Computed values

compound & case & functional & remark & 0 K bond dissociation energy [eV] \\
\hline
the gas-phase dissociation MoF2 → MoF + F & - & CCSD(T)//ωB97X-D3(BJ) & not checked against measurements & 5.25 \\
the gas-phase dissociation YCl3(OH2) → YCl3 + H2O & - & B2GP-PLYP-D3(BJ)//ωB97X-D3(BJ) & not checked against measurements & 1.21 \\
the gas-phase dissociation SiF2 → SiF + F & - & r2SCAN-D4//ωB97X-D3(BJ) & not checked against measurements & 6.52 \\
reaction ZnCl(NiPr2)(g) → Zn(NiPr2)(g) + Cl(g) & - & r2SCAN-D4//ωB97X-D3(BJ) & not checked against measurements & 4.64 \\
gas-phase dissociation GaMe(OEt) → GaMe + OEt & - & B2GP-PLYP-D3(BJ)//ωB97X-D3(BJ) & not checked against measurements; a structure keeps a stray imaginary mode & 2.37 \\
gas-phase dissociation Pt(MeCp)Me2 → Pt(MeCp)Me + CH3 & - & ωB97M-V//ωB97X-D3(BJ) & not checked against measurements; a ground state's spin is unsure & 2.59 \\
the gas-phase dissociation AsCl2(OEt) → AsCl(OEt) + Cl & - & B2GP-PLYP-D3(BJ)//ωB97X-D3(BJ) & not checked against measurements & 3.36 \\
gas-phase dissociation AlMe3 → AlMe2 + CH3 & - & PBE0-D3(BJ)//ωB97X-D3(BJ) & not checked against measurements & 3.38 \\
gas-phase dissociation Nb(NtBu)Cl3 → NbCl3 + NtBu & - & B2GP-PLYP-D3(BJ)//ωB97X-D3(BJ) & not checked against measurements & 6.13 \\
gas-phase dissociation Ag(Me-amd) → Ag + Me-amd & Me-amd: N,N'-dimethylacetamidinato & r2SCAN-D4//ωB97X-D3(BJ) & not checked against measurements & 1.78 \\
reaction CClBr2I(g) → CClBrI(g) + Br(g) & - & PBE0-D3(BJ)//ωB97X-D3(BJ) & not checked against measurements & 2.13 \\
gas-phase dissociation SiEt2 → SiEt + C2H5 & - & B2GP-PLYP-D3(BJ)//ωB97X-D3(BJ) & not checked against measurements & 2.89 \\
gas-phase dissociation InMe2(OPh) → InMe(OPh) + CH3 & - & B2GP-PLYP-D3(BJ)//ωB97X-D3(BJ) & not checked against measurements & 2.60 \\
gas-phase dissociation PCl2(OtBu) → PCl2 + OtBu & - & r2SCAN-D4//ωB97X-D3(BJ) & not checked against measurements & 3.42 \\
the gas-phase dissociation SnClI2 → SnClI + I & - & B2GP-PLYP-D3(BJ)//ωB97X-D3(BJ) & not checked against measurements & 0.92 \\
gas-phase dissociation TeH(NEtMe) → TeH + NEtMe & - & CCSD(T)//ωB97X-D3(BJ) & not checked against measurements & 1.69 \\